First-principles data

Ca2MgPd4Ge3 [P-4m2] by DFT-r2SCAN -> mean Bader basin volume (Ca) 14.0 Å³, mean Bader basin volume (Mg) 6.4 Å³, mean Bader basin volume (Pd) 23.9 Å³, mean Bader basin volume (Ge) 20.1 Å³
rhombohedral Li3Mn3RhS8 [R-3m] by DFT-r2SCAN -> mean Bader basin volume (Li) 3.6 Å³, mean Bader basin volume (Mn) 9.6 Å³, mean Bader basin volume (Rh) 13.6 Å³, mean Bader basin volume (S) 25.0 Å³
tetragonal CoPt5Sb [P4/mmm] by DFT-r2SCAN -> mean Bader basin volume (Co) 9.9 Å³, mean Bader basin volume (Pt) 17.9 Å³, mean Bader basin volume (Sb) 16.9 Å³
Pb(SCN)Cl [Pnma] by DFT-r2SCAN -> mean Bader basin volume (Pb) 23.0 Å³, mean Bader basin volume (C) 10.9 Å³, mean Bader basin volume (N) 18.3 Å³, mean Bader basin volume (S) 25.2 Å³, mean Bader basin volume (Cl) 28.1 Å³
tetragonal ZrZn12 [I4/mmm] by DFT-r2SCAN -> mean Bader basin volume (Zr) 16.6 Å³, mean Bader basin volume (Zn) 14.4 Å³
tetragonal CoAu3Zn4 [P4/mmm] by DFT-r2SCAN -> mean Bader basin volume (Co) 12.7 Å³, mean Bader basin volume (Au) 19.8 Å³, mean Bader basin volume (Zn) 11.5 Å³
AgBC4N4 [P-43m] by DFT-r2SCAN -> mean Bader basin volume (Ag) 23.4 Å³, mean Bader basin volume (B) 2.0 Å³, mean Bader basin volume (C) 12.9 Å³, mean Bader basin volume (N) 23.8 Å³
tetragonal C24H20BRb [I-42m] by r2SCAN+rVV10 -> mean Bader basin volume (Rb) 25.4 Å³, mean Bader basin volume (B) 2.3 Å³, mean Bader basin volume (C) 11.6 Å³, mean Bader basin volume (H) 7.0 Å³